DFT results

r2SCAN run on B1 InN finished: highest Γ-point phonon frequency of the simulation cell = 501.7 cm^-1
GFN1-xTB (tight binding) run on CuAg3Cl4 in P-43m finished: highest Γ-point phonon frequency of the simulation cell = 246.0 cm^-1, mixing energy relative to CuCl and AgCl in the F4̄3m structure = -8.449 meV atom⁻¹
PBEsol run on Cu₃TaSe₃S in R3m finished: highest Γ-point phonon frequency of the simulation cell = 401.6 cm^-1, mixing energy relative to Cu₃TaSe₄ and Cu₃TaS₄ in the P4̄3m structure = -2.924 meV atom⁻¹
MACE-MPA-0 (machine-learned potential) run on TaNb₃Se₁₆I₂ in I222 finished: highest Γ-point phonon frequency of the simulation cell = 277.8 cm^-1, mixing energy relative to Ta₂Se₈I and Nb₂Se₈I in the I422 structure = -1.914 meV atom⁻¹
rev-vdW-DF2 run on NaLi₃Cl₄ in Pm3̄m finished: highest Γ-point phonon frequency of the simulation cell = 272.4 cm^-1, mixing energy relative to NaCl and LiCl in the Fm3̄m structure = 32.38 meV atom⁻¹
SevenNet-0 (machine-learned potential) run on rock-salt SnS finished: highest Γ-point phonon frequency of the simulation cell = 75.21 cm^-1
PET-MAD-S 1.6 (machine-learned potential) run on W₂TeCrO₁₂ in Pm finished: highest Γ-point phonon frequency of the simulation cell = 1046 cm^-1
LDA run on GeScBiTe₄ in I4̄m2 finished: highest Γ-point phonon frequency of the simulation cell = 224.5 cm^-1
GFN1-xTB (tight binding) run on diamond cubic Si in Fd3̄m finished: highest Γ-point phonon frequency of the simulation cell = 440.0 cm^-1
MACE-MPA-0+D3(BJ) (machine-learned potential) run on Sc3AlN4 in Pm-3m finished: highest Γ-point phonon frequency of the simulation cell = 533.2 cm^-1
PET-OMat-S (machine-learned potential) run on BaSrCoMnO5 in Pmmm finished: highest Γ-point phonon frequency of the simulation cell = 570.4 cm^-1, mixing energy relative to Sr₂CoMnO₅ and Ba₂CoMnO₅ in the P4/mmm structure = 7.852 meV atom⁻¹
BLYP run on Cd2TeSe in P-4m2 finished: highest Γ-point phonon frequency of the simulation cell = 160.6 cm^-1, mixing energy relative to CdTe and CdSe in the F4̄3m structure = 15.32 meV atom⁻¹
MACE-MPA-0 (machine-learned potential) run on cubic CaRuO3 in Pm-3m finished: highest Γ-point phonon frequency of the simulation cell = 743.2 cm^-1
PBE+D4 run on CsRbNa₂H₄O₄ in Cm finished: highest Γ-point phonon frequency of the simulation cell = 3707 cm^-1
r2SCAN run on In₂AlGaP₃As in Pmm2 finished: highest Γ-point phonon frequency of the simulation cell = 393.5 cm^-1, mixing energy relative to In₂Al₂P₃As and In₂Ga₂P₃As in the Pmm2 structure = 4.205 meV atom⁻¹
PET-OMat-S+D3(BJ) (machine-learned potential) run on CdHgSb₂S₄Cl₂ in Pmn2₁ finished: highest Γ-point phonon frequency of the simulation cell = 335.1 cm^-1, mixing energy relative to CdSbS₂Cl and HgSbS₂Cl in the Pnma structure = -0.157 meV atom⁻¹
PET-OMat-S (machine-learned potential) run on CsHgSbSe₂S in Cmc2₁ finished: highest Γ-point phonon frequency of the simulation cell = 270.0 cm^-1
PBEsol run on In₃GaPAs₂Sb in Pm finished: highest Γ-point phonon frequency of the simulation cell = 327.9 cm^-1, mixing energy relative to In₄PAs₂Sb and Ga₄PAs₂Sb in the Pmm2 structure = 9.081 meV atom⁻¹
PET-OMAD-S (machine-learned potential) run on cubic CdSe in F4̄3m finished: highest Γ-point phonon frequency of the simulation cell = 181.4 cm^-1
PBE run on Ag₄BrCl₃ in Pm3̄m finished: highest Γ-point phonon frequency of the simulation cell = 151.4 cm^-1, mixing energy relative to AgCl and AgBr in the Fm3̄m structure = 3.434 meV atom⁻¹
MACE-MPA-0 (machine-learned potential) run on ZnCd3Sn2O8 in Pm finished: highest Γ-point phonon frequency of the simulation cell = 595.0 cm^-1
MACE-MPA-0 (machine-learned potential) run on Cs₂Au₂I₅Cl in I4mm finished: highest Γ-point phonon frequency of the simulation cell = 285.6 cm^-1, mixing energy relative to CsAuCl₃ and CsAuI₃ in the I4/mmm structure = 5.094 meV atom⁻¹
LDA run on Al₂SbAs in P4̄m2 finished: highest Γ-point phonon frequency of the simulation cell = 376.2 cm^-1, mixing energy relative to AlAs and AlSb in the F4̄3m structure = 33.11 meV atom⁻¹
PBEsol run on chalcopyrite CuGaSe₂ finished: highest Γ-point phonon frequency of the simulation cell = 243.7 cm^-1
PET-MAD-S 1.6 (machine-learned potential) run on Cr3Si-type Nb₃Al finished: highest Γ-point phonon frequency of the simulation cell = 280.3 cm^-1
PET-OMat-S (machine-learned potential) run on Ga4SbP3 in P-43m finished: highest Γ-point phonon frequency of the simulation cell = 323.8 cm^-1
PBE run on Zn₂GeSnN₄ in Pc finished: highest Γ-point phonon frequency of the simulation cell = 686.3 cm^-1, harmonic mean of the directional hole effective masses = 0.274 m0
PBEsol run on LiNO₂ in Imm2 finished: highest Γ-point phonon frequency of the simulation cell = 1359 cm^-1
LDA run on Mg₂Zn₂STe₃ in Pmm2 finished: highest Γ-point phonon frequency of the simulation cell = 349.6 cm^-1
PBE run on MgS in F-43m finished: highest Γ-point phonon frequency of the simulation cell = 335.8 cm^-1
SevenNet-l3i5 (machine-learned potential) run on cubic antiperovskite Ca₃PbO finished: highest Γ-point phonon frequency of the simulation cell = 270.4 cm^-1
MACE-MPA-0 (machine-learned potential) run on Hf₂ZrSnO₈ in I4̄2m finished: highest Γ-point phonon frequency of the simulation cell = 695.5 cm^-1